Computed values

Ge-for-Si substitution at one site 0.3 Å below the Si-terminated C49-TiSi<sub>2</sub>(021) surface, a < c < b setting | rev-vdW-DF2 (remark: the real surface would probably be partly covered by its own adatoms) | signed vertical distance of Ge above the clean slab's top atoms: -0.11 Å | off-site displacement of Ge: 0.16 Å | shortest Ge–Si distance: 2.56 Å | shortest Ge–Ti distance: 2.73 Å | QTAIM charge of Ge: -0.34 e | max. host atom displacement: 0.02 Å